Calculated properties

Si(100)-(2×1) with two H atoms per dimer, one at each end, C atom (in C13H17HfO; bonded to 3 C and Hf; one of 2 alike) of the adsorbed product of the step Si-H* + Hf(MeCp)2Me(OMe) → Si-Hf(MeCp)2(OMe)* + CH4, coverage = 0.85/nm2 by r2SCAN on r2SCAN+rVV10 geometries (remark: the product may have lower forms) -> Q_Bader of C (ground state) -0.16 e, QTAIM charge of C in the presence of the core hole, including the hole's charge -1.26 e, core-hole-induced increase in the adsorbate's Bader electron count (overestimates CT) 0.22, CLS_max − CLS_min for C 1s over like atoms (initial state) 0.17 eV
uncovered (111) face of copper, C atom (bonded to H, 2 C and Ru; one of 4 alike) of intact adsorbed tricarbonyl(1,3-cyclohexadiene)ruthenium, coverage = 1.14/nm2 by r2SCAN on r2SCAN+rVV10 geometries (remark: at best metastable, as a reacted form is lower; a charge-transfer final state, so the main line may lie higher) -> QTAIM charge of C in the presence of the core hole, including the hole's charge -1.09 e, core-hole-induced increase in the adsorbate's Bader electron count (overestimates CT) 0.86
uncovered (110) face of molybdenum, C atom (in CH3; bonded to 3 H, and to 3 Mo of the surface; one of 3 alike) of the adsorbed product of the step AlMe* → Al* + Me* (earlier: AlMe3 monomer dissociates at its bond to Me, then the fragment gives Me to the face), coverage = 0.89/nm2 by r2SCAN on r2SCAN+rVV10 geometries (remark: the product may have lower forms) -> Q_Bader of C (ground state) -0.58 e, QTAIM charge of C in the presence of the core hole, including the hole's charge -1.29 e, core-hole-induced increase in the adsorbate's Bader electron count (overestimates CT) 0.63, CLS_max − CLS_min for C 1s over like atoms (initial state) 0.08 eV
p(2×2) asymmetric-dimer reconstruction of clean Ge(100), C atom (in C9H24HfN3; bonded to 2 H, N and C; one of 3 alike) of the adsorbed product of the step Hf(NEtMe)4 → Hf(NEtMe)3* + NEtMe*, coverage = 0.78/nm2 by r2SCAN on r2SCAN+rVV10 geometries (remark: the product may have lower forms) -> Q_Bader of C (ground state) 0.33 e, QTAIM charge of C in the presence of the core hole, including the hole's charge -0.77 e, core-hole-induced increase in the adsorbate's Bader electron count (overestimates CT) 0.26, CLS_max − CLS_min for C 1s over like atoms (initial state) 0.23 eV
bare Al(111), C atom (bonded to 3 H and C) of intact adsorbed EtOH, coverage 0.91 per nm² by r2SCAN on r2SCAN+rVV10 geometries -> Q_Bader of C (ground state) -0.02 e
(2×2)-O/Ru(0001) (0.25 ML, hcp hollow), C atom (bonded to O, and to Ru of the surface) of intact adsorbed CO, coverage = 0.99/nm2 by r2SCAN on r2SCAN+rVV10 geometries -> Q_Bader of C (ground state) 0.94 e, QTAIM charge of C in the presence of the core hole, including the hole's charge 0.26 e, core-hole-induced increase in the adsorbate's Bader electron count (overestimates CT) 1.07
β-Si3N4(0001) surface with 6.0 NH2 and 6.0 NH groups per nm², C atom (in C6H15O3Si; bonded to 2 H, O and C; one of 3 alike) of the adsorbed product of the step N-H* + Si(OEt)4 → N-Si(OEt)3* + EtOH, coverage = 0.67/nm2 by r2SCAN on r2SCAN+rVV10 geometries (remark: the product may have lower forms) -> Q_Bader of C (ground state) 0.52 e, QTAIM charge of C in the presence of the core hole, including the hole's charge -0.56 e, core-hole-induced increase in the adsorbate's Bader electron count (overestimates CT) 0.08, CLS_max − CLS_min for C 1s over like atoms (initial state) 0.17 eV
OsAl (Pm-3m), C migration by the interstitial mechanism, at the highest saddle for diffusion in three dimensions, C next to 2 Os and 2 Al by DFT (r2SCAN) -> QTAIM atomic charge q(C) -1.36 e, QTAIM atomic basin volume of C 10.0 Å3